First-principles data

Task: estimate the rigid-ion Morse (force field) result for SnZrSr2O6 in No. 25 (remark: doubtful).
Answer: VRH shear modulus G 97.40 GPa, VRH-averaged elastic modulus E 244.9 GPa, Poisson's ratio (Voigt–Reuss–Hill average) 0.257, longitudinal sound speed in the polycrystalline material 7.216 km/s, isotropic aggregate V_S 4.125 km/s and Debye temperature from elastic constants 566.7 K

Measurements on CdSe (P63mc) find a shear modulus of 15.3 GPa, a Young's modulus of 50 GPa, a C11 of 70.46 GPa (hexagonal, single crystal, 298 K), a C12 of 46.09 GPa (single crystal, 298 K), a C13 of 39.3 GPa (hexagonal, point group 6mm, single crystal) and a C33 of 83.6 GPa (hexagonal).
Q: What does r2SCAN+SOC give for wurtzite CdSe in No. 186?
A: The VRH shear modulus G is 14.91 GPa, the VRH-averaged elastic modulus E is 40.78 GPa, the C11 is 72.36 GPa, the C12 is 44.04 GPa, the C13 is 37.16 GPa and the C33 is 81.64 GPa.

Q: What does MACE-MPA-0 (machine-learned potential) give for Ti2Co3Si4 in No. 164?
A: The VRH shear modulus G is 52.86 GPa, the VRH-averaged elastic modulus E is 142.4 GPa, the C11 is 221.8 GPa, the C12 is 125.3 GPa, the C13 is 119.3 GPa and the C33 is 222.9 GPa.

Task: estimate the SevenNet-0 (machine-learned potential) result for ordered ZnSe0.75Te0.25 in No. 8.
Answer: VRH shear modulus G 18.66 GPa and VRH-averaged elastic modulus E 50.05 GPa

Task: estimate the GFN1-xTB (tight binding) result for SiGe5 in No. 4.
Answer: VRH shear modulus G 38.31 GPa, VRH-averaged elastic modulus E 94.60 GPa, Poisson's ratio (Voigt–Reuss–Hill average) 0.235, Vickers hardness predicted by an empirical model 5.785 GPa, longitudinal sound speed in the polycrystalline material 4.738 km/s and isotropic aggregate V_S 2.790 km/s

Q: What does PET-OMAD-S (machine-learned potential) give for MgSnN2 in R3m?
A: The VRH shear modulus G is 56.19 GPa, the VRH-averaged elastic modulus E is 145.7 GPa, the C11 is 220.3 GPa, the C12 is 86.58 GPa, the C13 is 60.07 GPa and the C33 is 222.9 GPa.

Q: What does rSCAN give for B1 BaTe?
A: The VRH shear modulus G is 18.03 GPa, the VRH-averaged elastic modulus E is 45.11 GPa, the C11 is 72.14 GPa, the C12 is 9.17 GPa and the C44 is 12.20 GPa.

Task: estimate the DFT-PBEsol result for SbTaO4 in No. 65.
Answer: VRH shear modulus G 61.46 GPa, VRH-averaged elastic modulus E 163.5 GPa, Poisson's ratio (Voigt–Reuss–Hill average) 0.330, longitudinal sound speed in the polycrystalline material 5.669 km/s and isotropic aggregate V_S 2.854 km/s